Calculations on a C atom (in C2H3O2; bonded to 2 O and C) of reacted acetic acid (split into C2H3O2 (on Hf) and H (on O)) on clean monoclinic HfO2(-111) surface (areal coverage of 0.76 per square nanometer) with r2SCAN ΔSCF on r2SCAN+rVV10 geometries (remark: not checked against measurements; other products may be lower) yield an initial-state part of the C 1s shift (relative to C bonded to 2 O and C in gaseous AcOH) of 0.74 eV.
With HSE06 on r2SCAN geometries, we obtain for an O atom (bonded to 1 In and 2 Ga; 3.71 Å from the defect) at interstitial H (charge -1; as H on metal; nearest metals Ga at 1.6 Å, Zn at 2.5 Å, Ga at 2.7 Å, In at 2.9 Å and In at 3.3 Å) in amorphous In-Ga-Zn-O (In:Ga:Zn = 1:4:1) (remark: such values missed their lab check; a learned potential made the glass; usually not the lowest form at this charge) a quadrupole coupling C_Q of ¹⁷O of 5.74 MHz.
With DFT-HSE06, we obtain for Ir_Pd point defect in a free-standing Cairo-pentagonal PdS2 monolayer (remark: a hybrid suits the metal reservoir poorly; not checked against measurements) a formation energy when neutral (from fcc Ir and fcc Pd) of 1.11 eV.
Calculations on a Zn atom (bonded to 4 O; 3.45 Å from the defect) at interstitial H (charge -1; as H on metal; nearest metals In at 1.8 Å, In at 2.0 Å, In at 3.3 Å, Zn at 3.4 Å and Ga at 3.4 Å) in a-InGaZnO4 (low density, 5.53 g/cc) with HSE06 on r2SCAN geometries (remark: such values missed their lab check; a learned potential made the glass; usually not the lowest form at this charge; the sign means little, as η is near 1) yield a quadrupole coupling C_Q of ⁶⁷Zn of 10.5 MHz.